Computed values

O at the asymmetric 22° grain boundary (10 -9 -1 7)/(5 -11 6 7) in hcp Ru, lowest arrangement found, 3.37 solute atoms per nm² / r2SCAN + Landauer transport (remark: this method missed its lab check on pure metals' clean boundaries; a lower structure may exist) / solute-induced increase in specific grain boundary resistance 0.136 fΩ m² / areal resistance 0.798 fΩ m² / average reflection probability R for electrons incident from the (10 -9 -1 7) grain 55.4 % / average reflection probability R for electrons incident from the (5 -11 6 7) grain 56.4 % / ballistic Landauer conductance per unit area 0.7006 ×10¹⁵ S/m²
B-decorated Σ17 [001](530) symmetric tilt GB of bcc-Mo, interstitial, 3.46 solute atoms/nm² / r2SCAN + Landauer transport (remark: this method missed its lab check on pure metals' clean boundaries; the solute changed the boundary's structure; may not be converged) / solute-induced increase in specific grain boundary resistance -0.027 fΩ m² / areal resistance 0.833 fΩ m² / mean probability of electron backscattering at the interface 50.0 % / ballistic Landauer conductance per unit area 0.5998 ×10¹⁵ S/m²
Zn solute at the Σ13(320)[001] symmetric tilt grain boundary of fcc Cu, occupying Cu lattice sites, 1.45 solutes per nm² / PBEsol + Landauer transport (remark: the same calculation in r2SCAN missed its lab check on pure metals' clean boundaries; may not be converged) / solute-induced increase in specific grain boundary resistance -0.006 fΩ m² / areal resistance 0.110 fΩ m² / mean probability of electron backscattering at the interface 11.4 % / ballistic Landauer conductance per unit area 1.034 ×10¹⁵ S/m²
silicon at a Σ5 coincidence-site-lattice symmetric tilt boundary in fcc Rh, (210) plane and [001] tilt axis, occupying Rh lattice sites, 1.24 solutes per nm² / LAK + Landauer transport (remark: the same calculation in r2SCAN missed its lab check on pure metals' clean boundaries; may not be converged) / solute-induced increase in specific grain boundary resistance 0.082 fΩ m² / areal resistance 0.383 fΩ m² / mean probability of electron backscattering at the interface 47.6 % / ballistic Landauer conductance per unit area 1.242 ×10¹⁵ S/m²